Calculated properties

| Compound | System | Method | Remark | Hirshfeld charge of the S atom (in the top atomic layer) [e] | Hirshfeld charge of the S atom (in the top atomic layer, without that site's H) [e] |
|---|---|---|---|---|---|
| H-terminated 4H-SiC(11-20) | neutral S atom on C's site, simulation cell of area 1.07 nm² | r²SCAN+rVV10 | the dopant has lost some of that site's bonds | 0.05 | -0.10 |